Computed values

Crystal  Space group  System  Method  Remark  Result  measured
Zn16Cu7Hf6(1 1 0) surface  Fm-3m  -  r²SCAN  -  surface energy 1.71 J/m²  -
Mg(IO3)2  P3  -  r2SCAN+rVV10  -  calculated band gap 3.91 eV  -
alpha-PbO2  Pbcn  -  r2SCANh  -  calculated band gap 0.22 eV  PbO2 (β, P42/mnm): optical gap 1.7 eV
sinhalite (AlMgBO4)  -  -  a search for surface states (r2SCAN)  may differ on a face or cut of like energy  calculated reach of empty surface states into the gap 2.30 eV; calculated reach of filled surface states into the gap 0.48 eV; calculated part of the gap that surface states fill 2.78 eV  -
RbCsSe  P4/nmm  -  r2SCAN+rVV10  -  bulk modulus 16 GPa  -
ZnNiSr  C2/m  -  r²SCAN  -  shear modulus 21 GPa; Young's modulus 56 GPa  -
BiIn2Te  I4_1/amd  -  r2SCAN+rVV10  -  formation energy -0.21 eV per atom  -
Cu17Ca2  R-3m  -  r²SCAN  -  density 7.50 g/cm³; energy above competing phases 12 meV/atom; cohesive energy 3.76 eV/atom; states at Fermi level 0.31 per eV per atom  -
Y2O2Se  P-3m1  -  the study of doping limits (r2SCAN, against HSE06's band edges)  -  n-type doping limit below the conduction-band bottom -0.65 eV; p-type doping limit above the valence-band top -0.51 eV; lower doping limit -0.65 eV  -
Fe2GeO5  P-1  elements: metals  r2SCANh  -  energy of the cheapest swap of two unlike atoms 0.53 eV  -
GaCuGeS4  I-4  -  r²SCAN  -  volume 20.1 Å³ per atom  -
SrCu4Si2  Cmmm  -  r²SCAN  -  density 6.02 g/cm³; energy above competing phases 54 meV/atom; cohesive energy 4.05 eV/atom; states at Fermi level 0.35 per eV per atom  -
Ga2Pd  Fm-3m  -  r²SCAN  -  bulk modulus 111 GPa  -
Hf3Sr4GeO12  P-1  -  r²SCAN  -  electronic permittivity by r2SCAN 4.08  -
orthorhombic perovskite CeBaO3  Pnma  -  HSE06  -  formation energy -3.20 eV per atom  formation enthalpy -1686.5 kJ/mol (298.15 K, calorimetry)
spinel Sc2ZnO4  -  -  HSE06  -  calculated least direct gap 4.90 eV  -